NbS₂Se₂W (P-6m2), neutral sulfur antisite on the selenium site, 24-atom simulation cell by GFN1-xTB (tight binding) → density of states within about 0.4 eV of the Fermi level 0.570 states/eV per atom
orthorhombic rhodium germanide(0 0 1), 12.9-Å-thick slab by GGA-PBEsol → surface energy 1.80 J/m²
Ir₂Ni₃PdSi₃ (Amm2) by r2SCAN+rVV10 (remark: doubtful: it includes the strain energy of another functional's geometry) → formation energy -0.57 eV per atom
ditungsten boride (W₂B) (I4/mcm), ε_biaxial = -2%, strain plane (001) by TPSS → density of states within about 0.4 eV of the Fermi level 0.527 states/eV per atom